Simulation summary

According to HSE, a monoclinic Hf2PdSi2(100) slab (C2/m) (17.9 Å slab) (remark: doubtful: it includes the strain energy of another functional's geometry) has a γ_surf of 2.2 J/m². According to HSE, the (010) surface of FeAl (Imma) (8.0 Å film) (remark: doubtful: it includes the strain energy of another functional's geometry) has a γ_surf of 1.7 J/m². According to MACE-MPA-0 (machine-learned potential), an orthorhombic HfCoGe(100) slab (Pnma) (6.4 Å slab) has a γ_surf of 2.2 J/m². According to PET-OMat-S (machine-learned potential), the (110) surface of Pd8Si2P (C2/m) (11.6 Å film) has a γ_surf of 1.4 J/m². According to HSE, the (10-10) surface of Ca3Pd2Ga3Ge (P-62m) (12.6 Å film) (remark: doubtful: it includes the strain energy of another functional's geometry) has a γ_surf of 0.9 J/m². At the GGA-PBEsol level, the (11-20) surface of K6AsBi (P-6m2) (8.9 Å film) shows a γ_surf of 0.3 J/m². At the r2SCAN+rVV10 level, a rhombohedral ZnPbF6(10-10) slab (R-3) (7.6 Å slab) (remark: doubtful: it includes the strain energy of another functional's geometry) shows a γ_surf of 0.8 J/m². At the MEAM (force field) level, an orthorhombic Pt3Ni4(010) slab (Immm) (5.4 Å slab) shows a γ_surf of 2.0 J/m².